Simulation summary

## a-GaZnO (Ga:Zn = 5:1), Ga atom (bonded to 4 O; to 5 O without the defect; 3.90 Å from the defect) at interstitial H (charge -1; as a hydroxyl; nearest metals Zn at 2.2 Å, Ga at 2.6 Å, Ga at 2.7 Å, Ga at 2.8 Å and Ga at 2.9 Å)
HSE06 on r2SCAN geometries results
remark: such values missed their lab check; a learned potential made the glass; metals trap two of the electrons; includes a lasting rearrangement of the glass
⁷¹Ga C_Q: 14.9 MHz

## a-InGaO (In:Ga = 1:2), Ga atom (bonded to 4 O at 1.87 to 1.92 Å), defect-free, melt-quenched sample 3
LAK on r2SCAN geometries results
remark: such values missed their lab check; a learned potential made the glass
⁷¹Ga C_Q: -12.9 MHz

## amorphous In-Ga-Zn oxide (In:Ga:Zn = 1:4:1), Ga atom (bonded to 4 O; 2.75 Å from the defect) at interstitial H (charge -1; as a hydroxyl; nearest metals Ga at 2.2 Å, Ga at 2.7 Å, Ga at 2.7 Å, Ga at 2.8 Å and In at 3.0 Å)
HSE06 on r2SCAN geometries results
remark: such values missed their lab check; a learned potential made the glass; metals trap two of the electrons, and in HSE06 such forms are almost never as stable as charge +1; includes a lasting rearrangement of the glass
⁷¹Ga C_Q: -17.5 MHz

## amorphous Ga$_{2}$O$_{3}$ (a-Ga$_{2}$O$_{3}$), Ga atom (bonded to 4 O at 1.83 to 1.91 Å) (the higher in coupling of 2 such), defect-free, melt-quenched sample 6
LAK on r2SCAN geometries results
remark: such values missed their lab check; a learned potential made the glass
⁷¹Ga C_Q: 27.3 MHz